Simulation summary

Within r²SCAN+rVV10, free-standing wz-ZnO(10-10) (bulk space group P6_3mc, thickness of 6 cation layers) (uncapped, biaxial strain: +2%) (remark: not checked against measurements) is found to have a polar displacement at the film centre normalised to bulk, projected on the bulk polarisation direction of 101 %, an absolute in-plane polar displacement of the cations with respect to the anions at mid-film of 0.669 Å and an out-of-plane polar displacement of cations relative to anions at the film centre (magnitude) of 0.001 Å.